Compound  Symmetry  Case  Functional  Result
cubic ZrVCr4  F-43m, cubic  -  HSE03  longitudinal sound velocity vl (polycrystalline) 6.552 km/s; transverse sound velocity vt of the polycrystalline aggregate 2.889 km/s; θD^el 408.8 K
tetragonal Ca2ZnAuN  P4/mmm, tetragonal  -  HSE06 hybrid DFT  lowest q = 0 optical phonon frequency ν_opt (minus sign if imaginary) 46.83 cm^-1
monoclinic CsK2H6N3  Cm, monoclinic  -  DFT (PBEsol)  me* 0.41 m_e
tetragonal Ca2ZnSnN  P4/mmm, tetragonal  -  DFT (PBEsol)  single-crystal elastic constant C33 139.9 GPa; single-crystal elastic constant C44 59.85 GPa; intraband plasma frequency ωp (isotropic average) 3.494 eV; Drude ħω_p (ab-plane component) 2.368 eV; c-axis Drude plasma frequency 5.041 eV; mean ρ0 × λ over crystal directions 22.70 10⁻¹⁶ Ω m²
Sr3Ga3Ge2SbO14  P321  +3% biaxial strain in the (0001) plane  r2SCAN+D3(BJ)  volume per atom 13.9 Å^3/atom
rhombohedral Na2ScO6Br  R-3, rhombohedral  -  SOGGA  computed lowest direct bandgap 1.078 eV
orthorhombic Pt5Pd  Cmmm, orthorhombic  -  EAM (force field)  volume per atom 15.0 Å^3/atom
trigonal Mg6Se5O  P31m, trigonal  -  HSE06 hybrid DFT  me* 0.23 m_e
HfRu2Sb2  I4/mmm  -  DFT-LDA  near-Fermi-level density of states (DOS, window half-width ≈ 0.2 eV) 0.463 states/eV per atom
trigonal CaMg2Al6C6  P-31m, trigonal  -  DFT (PBEsol)  E_form -0.13 eV atom⁻¹
monoclinic Cs2Cd2BrCl5  Cm, monoclinic  -  r2SCAN meta-GGA  E_form -1.73 eV atom⁻¹
tetragonal Co2NbSi2  I4/mmm, tetragonal  ε_biax = +1.6% in the (100) plane  r2SCAN meta-GGA  volume per atom 12.8 Å^3/atom